compound & theory & remark & thermochemical threshold Eth(0 K) [eV] \\
\hline
gas-phase dissociative ionization e⁻ + InMe2(CF3) → InMe2 + CF3⁺ + 2 e⁻ & CCSD(T)//ωB97X-D3(BJ) & not checked against measurements & 11.89 \\
the gas-phase dissociative ionization e⁻ + InH3(PH3) → InH3⁺ (as loosely held pieces) + PH3 + 2 e⁻ & r2SCAN-D4//ωB97X-D3(BJ) & not checked against measurements & 9.94 \\